Calculated properties

We ran rev-vdW-DF2//r²SCAN+rVV10 on the etch step (*Si)2(*SiH)SiF + HF(g) → (*Si)(*SiH)SiF2 + *SiH (HF breaking the Si-Si back bond; doped with As; As in place of a subsurface Si, two bonds from the site) on Si(100)-(2×1), with one H on each dimer atom (1.18 nm² cell) (remark: not checked against measurements; a state is metallic, and so sensitive to the k-mesh) and found that its energy of adsorption before reaction (negative = favourable) is -0.36 eV and its reaction energy E_rxn of product formation at the best site located, referenced to infinitely separated reactants is -0.68 eV.